NaBa4Y2B8O18IBr2 (P42nm, #102) by r2SCAN, for one domain at 0 K → absolute value of the piezoelectric charge constant d33 along the c axis 10.2 pC/N
LiSrSb (Pnma) by r2SCAN+rVV10 → density ρ 4.41 g/cc, signed distance to the hull of all other phases (positive above) -86 meV per atom, cohesive energy 3.26 eV per atom
Pb3MoO6 (Pnma, #62), (100) surface by r2SCAN meta-GGA → surface energy 0.22 J/m²
ScNi2Si (P63/mmc, #194) by r2SCAN meta-GGA → mean atomic volume 13.6 Å3/atom
MgBe2Cl6 (I-42d, #122) by Boltzmann equation in r2SCAN → proportion of κL due to wave-like phonon tunnelling at 300 K (Boltzmann equation, r2SCAN) 20.13 %, anisotropy factor κ_lat(max)/κ_lat(min) at T = 300 K from the BTE with the r2SCAN meta-GGA 1.12, lowest directional κL at 300 K (r2SCAN, phonon BTE) 1.13 W m-1 K-1, ⟨Γ/ω⟩ (phonon BTE, r2SCAN, 300 K) 3.00 %, κl,avg at T = 300 K (r²SCAN) 1.22 W m-1 K-1
Ba6Ga2N6HI (Pm, #6) by r2SCAN meta-GGA → mean atomic volume 24.7 Å3/atom
Sr3LuBi3 (P213), temperature: 300 by derived from AMSET without the carriers' screening of phonons (r2SCAN's bands fitted to HSE06's, with spin-orbit coupling), and from the phonons' Boltzmann equation (r2SCAN+rVV10) → maximum n-type thermoelectric figure of merit at 600 K (κL scaled from 300 K) 0.96
CaNiC (P42/mmc, #131) by r2SCAN meta-GGA → magnetic moment 0.00 μB/atom
Ba4PdAs2 (Cc, #9) by r2SCAN+rVV10 → max. principal κL (300 K, BTE, r2SCAN) 0.92 W m-1 K-1
Ga8Bi3Sb5 (P-4, #81) by r2SCAN+rVV10 → compression modulus 51 GPa
TiMoSi4 (Cmmm) by r2SCAN meta-GGA → formation enthalpy -0.40 eV per atom
Sc3Cu3Sb4 (I-43d, #220) by HSE06 hybrid DFT → calculated Eg^dir 0.64 eV
gamma-In2Se3 (P61, #169) by r2SCAN+rVV10 → formation enthalpy -0.67 eV per atom; vs measured: In2Se3 (SOL-A): formation enthalpy -78 kcal/mol, or -0.676 eV/atom (298 K)
Al2PS (P4/mmm, #123) by r2SCAN meta-GGA → calculated bandgap 0.00 eV
YInO2 (R3m, #160) by r2SCAN meta-GGA → density ρ 5.41 g/cc, signed distance to the hull of all other phases (positive above) 292 meV per atom, cohesive energy 5.56 eV per atom
Li2MgHfNb2W3O18 (P1, #1) by HSE06 hybrid DFT → calculated bandgap 4.49 eV